Calculated properties

Compound & Case & Theory & Remark & Result \\
\hline
surface obtained by adding 8.4 O atoms per nm² to the bare (100) face of TiN & recoil ejection of N from the surface, N sitting 2.26 Å below the top atom, 3-fold coordinated to substrate Ti, kicked straight out along the normal, lateral cell area 0.71 nm², 0 K & r2SCAN molecular dynamics & not checked against measurements & outward kinetic energy left to the N once it has escaped (estimated after a recoil of 10.14 eV) 0.42 eV; outward kinetic energy left to the N once it has escaped (estimated after a recoil of 10.7 eV) 0.59 eV \\
initially clean Mo(110) with 1.2 N atoms added per nm² & recoil ejection of N from the surface, outermost N atom with 4 N-Mo bonds to the surface, recoil along the outward surface normal, 0.84 nm² cell, 0 K & r2SCAN molecular dynamics & not checked against measurements & outward kinetic energy left to the N once it has escaped (estimated after a recoil of 6.955 eV) 0.16 eV; outward kinetic energy left to the N once it has escaped (estimated after a recoil of 9.526 eV) 2.83 eV \\
GaN(0001) covered with ¾ F per top-layer Ga & recoil ejection of N from the surface, N sitting 2.34 Å below the top atom, 4-fold coordinated to substrate Ga, kicked straight out along the normal, lateral cell area 1.05 nm², 0 K & r2SCAN molecular dynamics & not checked against measurements & outward kinetic energy left to the N once it has escaped (estimated after a recoil of 11.44 eV) 0.44 eV; outward kinetic energy left to the N once it has escaped (estimated after a recoil of 12.48 eV) 1.74 eV \\